Relaxed structures from a DFT study of Y on Ge's site next to a vacancy of O in GeO2 (P3121)

They can include metastable forms and reference structures, such as a clean host or a free molecule. Learned potentials proposed many of the starting structures, and made any amorphous part.

A periodic cell (Ge41O83Y, charge +1), relaxed in HSE06:
125
Lattice="-2.533 4.3873 -11.3955 12.6649 -4.3873 0 -10.1319 -8.7745 0" pbc="T T T"
Ge -6.191 -1.995 -11.392
Ge -3.681 -6.368 -11.336
Ge -1.153 -2.021 -11.347
O -9.48 -4.992 -11.003
O -4.307 -4.817 -10.852
O -6.812 -0.465 -10.862
O 3.357 -0.479 -10.863
O 0.751 -4.913 -10.845
O -1.762 -0.489 -10.816
O 8.318 -0.248 -10.724
O 1.294 -7.591 -10.096
O 3.833 -3.101 -10.051
O 1.357 1.264 -10.063
O -3.913 -7.399 -9.955
O -6.333 -3.095 -10.045
O -1.26 -3.133 -10.011
O -3.654 1.303 -9.942
Ge -10.315 -4.47 -9.553
Ge -5.307 -4.386 -9.491
Ge -0.241 -4.438 -9.491
Ge 4.853 -4.4 -9.515
Ge 2.379 -0.033 -9.497
Ge -2.775 -0.054 -9.435
Ge 7.269 0.074 -9.421
O -1.233 2.979 -9.091
O -6.35 -5.68 -8.966
O 3.812 -5.697 -8.989
O -3.78 -1.386 -8.952
O 1.351 -1.325 -8.953
O -1.258 -5.728 -8.936
O 6.246 -1.241 -8.859
O -9.302 -3.989 -8.233
O 0.774 -3.956 -8.155
O -4.353 -3.959 -8.093
O 5.828 -3.941 -8.144
O -1.716 0.356 -8.087
O 3.326 0.455 -8.12
O -1.956 -8.276 -7.986
Ge 3.913 -6.817 -7.664
Ge -1.181 1.944 -7.652
Ge -6.219 -6.759 -7.605
Ge -3.722 -2.428 -7.567
Ge 1.346 -2.418 -7.606
Ge 6.441 -2.413 -7.594
Ge -1.213 -6.782 -7.548
O 0.43 -7.127 -7.076
O -7.126 -2.645 -7.096
O 0.47 1.807 -7.117
O -4.597 -6.983 -7.031
O -2.095 -2.666 -7.008
O 2.953 -2.711 -6.954
O 8.06 -2.642 -7.025
O 2.996 -6.25 -6.297
O 0.462 -1.761 -6.261
O 10.599 -1.731 -6.331
O -7.136 -6.154 -6.246
O -2.057 -6.063 -6.197
O -4.631 -1.733 -6.242
O 5.546 -1.959 -6.13
Ge 1.36 -6.478 -5.763
Ge -8.784 -6.36 -5.748
Ge 6.401 -6.389 -5.733
Ge -3.702 -6.328 -5.688
Ge -1.173 -1.995 -5.698
Ge 3.887 -1.97 -5.719
Ge 8.99 -1.975 -5.712
O 0.737 -4.918 -5.307
O -1.736 -9.208 -5.169
O 3.275 -9.233 -5.162
O 5.695 -4.856 -5.206
O -4.35 -4.803 -5.164
O 3.417 -0.411 -5.171
O -1.751 -0.466 -5.122
O -8.874 -7.492 -4.405
O 1.292 -7.471 -4.331
O -3.766 -7.436 -4.339
O -1.179 -3.097 -4.349
O -6.373 -3.042 -4.344
O 8.937 -3.039 -4.333
O 3.684 -3.084 -4.165
Ge -0.181 -4.436 -3.91
Ge 2.392 0.115 -3.853
Ge 2.308 -8.773 -3.785
Ge -2.723 -8.723 -3.82
Ge 9.899 -4.381 -3.782
Ge -5.326 -4.331 -3.799
Ge 4.912 -4.457 -3.732
O -6.348 -5.632 -3.255
O 8.821 -5.637 -3.271
O 1.556 -1.334 -3.303
O 6.388 -1.257 -3.276
O 1.3 -10.07 -3.225
O -1.189 -5.64 -3.204
O 3.777 -5.601 -3.125
Ge 2.331 -2.818 -2.871
O 1.066 -3.973 -2.738
O -1.732 -8.283 -2.459
O 3.331 -8.306 -2.453
O -6.781 -8.242 -2.479
O -4.337 -3.892 -2.452
O 5.921 -3.871 -2.476
O 10.909 -3.93 -2.419
Ge 1.348 -11.156 -1.864
Ge -1.115 -6.769 -1.876
Ge -6.189 -6.707 -1.897
Ge -3.621 -2.382 -1.937
Ge 6.546 -2.332 -1.922
Ge 3.916 -6.8 -1.83
O -1.984 -2.56 -1.519
O -4.564 -6.978 -1.365
O 5.574 -6.99 -1.372
O 3.131 -2.85 -1.36
O 8.151 -2.599 -1.354
O 2.98 -11.49 -1.326
O 0.52 -7.012 -1.345
O -4.529 -10.501 -0.584
O 8.134 -6.17 -0.556
O 0.483 -10.505 -0.501
O -7.128 -6.158 -0.538
O -2.021 -6.158 -0.524
O 3.032 -6.203 -0.464
Y -0.734 -1.787 -0.088
Ge 3.908 -10.818 -0.004
Ge 6.512 -6.401 -0.015
Ge 4 -2.077 -0.042

A periodic cell (Ge41O83Y, charge +1), relaxed in DD-r2SCAN (33.9% exact exchange):
125
Lattice="-2.4979 4.3265 -11.2657 12.4895 -4.3265 0 -9.9916 -8.653 0" pbc="T T T"
Ge -6.1 -1.969 -11.254
Ge -3.609 -6.279 -11.204
Ge -1.137 -1.956 -11.215
O -9.345 -4.902 -10.861
O -4.248 -4.751 -10.725
O 0.729 -4.82 -10.727
O -6.732 -0.459 -10.737
O 3.313 -0.46 -10.74
O -1.777 -0.444 -10.701
O 8.232 -0.245 -10.632
O 1.269 -7.461 -9.968
O -6.257 -3.055 -9.918
O -1.249 -3.053 -9.888
O 3.772 -3.048 -9.927
O 1.324 1.248 -9.942
O -3.843 -7.31 -9.844
O -3.674 1.291 -9.781
Ge -10.192 -4.402 -9.431
Ge -0.262 -4.368 -9.385
Ge -5.249 -4.344 -9.379
Ge 4.767 -4.349 -9.4
Ge 2.33 -0.043 -9.388
Ge -2.786 -0.059 -9.317
Ge 7.185 0.042 -9.336
O -1.236 2.919 -9.007
O -6.273 -5.636 -8.872
O 3.745 -5.642 -8.884
O -3.747 -1.407 -8.855
O 1.321 -1.333 -8.859
O -1.264 -5.656 -8.846
O 6.174 -1.259 -8.778
O -9.202 -3.951 -8.106
O 0.744 -3.922 -8.051
O -4.303 -3.943 -7.988
O 5.735 -3.914 -8.037
O -1.716 0.332 -7.992
O 3.266 0.419 -8.013
O -1.907 -8.194 -7.911
Ge 3.859 -6.736 -7.56
Ge -1.171 1.903 -7.57
Ge -6.131 -6.692 -7.513
Ge -1.191 -6.705 -7.473
Ge -3.663 -2.43 -7.477
Ge 1.334 -2.405 -7.516
Ge 6.365 -2.403 -7.509
O 0.443 -7.01 -7.006
O -7.016 -2.619 -7.009
O 0.467 1.787 -7.048
O -4.522 -6.896 -6.949
O 2.928 -2.683 -6.876
O -2.043 -2.638 -6.939
O 7.963 -2.626 -6.933
O 10.462 -1.705 -6.256
O -7.031 -6.07 -6.171
O 2.968 -6.149 -6.204
O -4.544 -1.724 -6.162
O 0.473 -1.736 -6.181
O -2.016 -5.993 -6.127
O 5.484 -1.917 -6.067
Ge 1.34 -6.36 -5.692
Ge -8.668 -6.254 -5.686
Ge 6.324 -6.292 -5.664
Ge 3.843 -1.935 -5.652
Ge -3.647 -6.23 -5.619
Ge -1.151 -1.952 -5.636
Ge 8.869 -1.94 -5.637
O 0.713 -4.82 -5.238
O 5.622 -4.773 -5.155
O -1.728 -9.07 -5.111
O 3.219 -9.081 -5.108
O -4.293 -4.719 -5.106
O -1.743 -0.44 -5.08
O 3.351 -0.402 -5.105
O -8.771 -7.368 -4.352
O -3.725 -7.315 -4.274
O 1.254 -7.347 -4.275
O -6.287 -2.981 -4.277
O -1.183 -3.033 -4.292
O 8.804 -2.986 -4.263
O 3.628 -3.036 -4.117
Ge -0.209 -4.366 -3.851
Ge -2.705 -8.603 -3.769
Ge 2.329 0.116 -3.802
Ge 2.257 -8.64 -3.74
Ge 4.839 -4.394 -3.696
Ge -5.258 -4.267 -3.745
Ge 9.756 -4.323 -3.732
O 1.507 -1.326 -3.271
O 1.274 -9.939 -3.196
O -6.262 -5.567 -3.219
O -1.194 -5.579 -3.172
O 8.718 -5.588 -3.221
O 6.284 -1.254 -3.235
O 3.719 -5.53 -3.095
Ge 2.288 -2.788 -2.839
O 1.036 -3.932 -2.692
O -1.716 -8.188 -2.419
O 3.268 -8.191 -2.412
O -6.707 -8.14 -2.439
O -4.272 -3.859 -2.406
O 10.768 -3.889 -2.39
O 5.833 -3.833 -2.439
Ge -6.094 -6.628 -1.871
Ge -3.533 -2.377 -1.895
Ge 6.466 -2.315 -1.892
Ge 1.347 -11.011 -1.844
Ge -1.096 -6.689 -1.85
Ge 3.866 -6.704 -1.803
O -1.906 -2.569 -1.499
O -4.483 -6.897 -1.35
O 5.51 -6.89 -1.353
O 2.971 -11.316 -1.322
O 0.53 -6.901 -1.333
O 3.091 -2.779 -1.348
O 8.061 -2.568 -1.341
O -4.448 -10.364 -0.56
O 0.503 -10.355 -0.491
O -7.005 -6.065 -0.518
O -1.977 -6.083 -0.5
O 2.999 -6.084 -0.454
O 8.053 -6.094 -0.534
Y -0.653 -1.795 -0.069
Ge 3.866 -10.645 0.001
Ge 6.44 -6.304 -0.01
Ge 3.95 -2.034 -0.03

A periodic cell (Ge41O83Y, charge +1), relaxed in r2SCAN:
125
Lattice="-2.4937 4.3191 -11.3492 12.4683 -4.3191 0 -9.9746 -8.6383 0" pbc="T T T"
Ge -3.581 -6.27 -11.295
Ge -6.088 -1.967 -11.329
Ge -1.14 -1.914 -11.305
O -9.343 -4.839 -10.96
O 0.735 -4.751 -10.838
O -4.228 -4.718 -10.825
O -6.718 -0.425 -10.831
O -1.806 -0.378 -10.803
O 3.309 -0.416 -10.844
O 8.281 -0.268 -10.746
O 1.229 -7.404 -10.008
O -6.282 -3.05 -9.968
O 3.734 -3.02 -9.975
O 1.286 1.275 -9.99
O -3.826 -7.31 -9.919
O -1.282 -3.007 -9.948
O -3.748 1.285 -9.812
Ge -10.194 -4.377 -9.494
Ge -5.244 -4.354 -9.451
Ge -0.273 -4.343 -9.466
Ge 4.748 -4.34 -9.465
Ge 2.313 -0.041 -9.463
Ge -2.822 -0.07 -9.368
Ge 7.219 0.015 -9.438
O -1.269 2.897 -9.102
O -6.29 -5.667 -8.968
O 3.698 -5.647 -8.967
O 1.269 -1.342 -8.958
O -1.298 -5.65 -8.947
O -3.784 -1.452 -8.941
O 6.162 -1.282 -8.886
O -9.199 -3.975 -8.128
O 0.741 -3.946 -8.092
O 5.722 -3.945 -8.066
O -1.858 -8.227 -7.976
O -4.294 -4 -8.021
O -1.72 0.292 -8.033
O 3.251 0.369 -8.045
Ge -6.119 -6.699 -7.566
Ge 3.851 -6.723 -7.604
Ge 1.333 -2.4 -7.577
Ge 6.368 -2.404 -7.573
Ge -1.173 1.89 -7.628
Ge -1.175 -6.696 -7.546
Ge -3.651 -2.46 -7.527
O 0.487 -6.988 -7.086
O -6.972 -2.633 -7.081
O 0.494 1.762 -7.127
O -4.485 -6.925 -7.018
O -1.998 -2.665 -7.024
O 2.96 -2.69 -6.964
O 7.983 -2.66 -6.994
O 0.502 -10.318 -6.278
O 3.002 -6.097 -6.211
O -6.991 -6.034 -6.199
O -1.982 -5.975 -6.165
O -4.495 -1.718 -6.179
O 0.507 -1.706 -6.203
O 5.509 -1.861 -6.108
Ge 1.344 -6.32 -5.726
Ge 6.323 -6.281 -5.702
Ge -8.656 -6.224 -5.735
Ge -3.636 -6.22 -5.664
Ge -1.147 -1.937 -5.686
Ge 3.842 -1.905 -5.709
Ge 8.859 -1.936 -5.669
O 0.717 -4.754 -5.278
O -1.722 -9.018 -5.17
O 3.215 -9.01 -5.177
O -4.279 -4.678 -5.166
O 5.64 -4.723 -5.208
O -1.747 -0.395 -5.156
O 3.34 -0.35 -5.164
O -8.799 -7.321 -4.359
O -3.753 -7.288 -4.279
O 1.213 -7.305 -4.284
O 6.159 -7.284 -4.284
O -1.233 -2.999 -4.301
O 8.754 -2.968 -4.261
O 3.619 -3.016 -4.144
Ge -0.239 -4.349 -3.87
Ge -2.71 -8.594 -3.795
Ge 2.242 -8.617 -3.774
Ge -5.253 -4.266 -3.77
Ge 9.736 -4.322 -3.759
Ge 2.307 0.132 -3.826
Ge 4.833 -4.397 -3.722
O 1.238 -9.942 -3.262
O -6.282 -5.586 -3.269
O 8.69 -5.613 -3.258
O 1.442 -1.316 -3.307
O 6.241 -1.282 -3.286
O -1.255 -5.584 -3.221
O 3.679 -5.548 -3.154
Ge 2.261 -2.776 -2.852
O 0.998 -3.937 -2.659
O -6.695 -8.169 -2.431
O -1.713 -8.218 -2.409
O 3.253 -8.218 -2.402
O -4.267 -3.901 -2.391
O 5.817 -3.876 -2.41
O 10.771 -3.924 -2.396
Ge 1.365 -11 -1.873
Ge -1.1 -6.682 -1.866
Ge -6.075 -6.628 -1.883
Ge -3.507 -2.397 -1.899
Ge 6.459 -2.323 -1.905
Ge 3.857 -6.699 -1.814
O -1.867 -2.623 -1.502
O 3.016 -11.301 -1.365
O -4.439 -6.914 -1.38
O 0.559 -6.882 -1.375
O 5.525 -6.901 -1.381
O 8.08 -2.59 -1.373
O 3.046 -2.79 -1.327
O -4.422 -10.31 -0.554
O 0.547 -10.312 -0.492
O -1.942 -6.056 -0.474
O 8.076 -6.064 -0.516
O -6.949 -6.028 -0.493
O 3.019 -6.024 -0.444
Y -0.595 -1.873 -0.052
Ge 3.869 -10.603 -0.001
Ge 6.437 -6.283 -0.011
Ge 3.939 -2.007 -0.026
